DFT results

With ωB97M-V without VV10//ωB97X-D3(BJ), we obtain for gaseous InMe2(tBu) (name: (tert-butyl)dimethylindium) a dipole moment of 0.13 D. Calculations on a surface Ga atom (bonded to 4 O, and to N of the adsorbate; 1.7 Å below the adsorbate-free surface's top heavy atom) beside intact adsorbed ZrCp(NMe2)3 on clean amorphous InGaZnO$_4$ (adsorbate coverage of 0.86 per nm²) with PBEsol ΔSCF on r2SCAN+rVV10 geometries (remark: its lab check passed, but had no case like this; one small patch, and a learned potential made the glass; at best metastable, as a reacted form is lower) yield a core-level Ga 2p3/2 binding-energy shift (relative to the substrate's own line) of -0.21 eV. Calculations on the etch step CH3Cl(g) → CH3 (on 2 Cu) + Cl (on 2 Cu) (CH3Cl breaking its C-Cl bond) on Cu(110) at zero adsorbate coverage (A = 1.08 nm² per surface cell) with rev-vdW-DF2//r2SCAN+rVV10 (remark: not checked against measurements) yield an adsorption energy before reaction (negative if bound) of -0.42 eV and a reaction energy (from the separated reactants to the product) of -1.71 eV. Calculations on the aqueous cleavage of the Si-N bond of SiH3-NHSiH3 (a cluster model of hydrogen-rich nitride or polysilazane) by water (helped by H3PO4) (3 further explicit waters, etchant at 1 mol/L, associative path) with ωB97M-V/SMD//B3LYP-D4 (remark: this method missed its lab check) yield a Gibbs energy of the reactant complex relative to the separated reactants (25 °C) of 37.1 kJ/mol, a Gibbs energy of the first transition state relative to the separated reactants (Si-O forms, 25 °C) of 50.3 kJ/mol, a Gibbs energy of the intermediate relative to the separated reactants (adduct, 25 °C) of 27.9 kJ/mol and a Gibbs energy of the product complex relative to the separated reactants (25 °C) of -14.9 kJ/mol.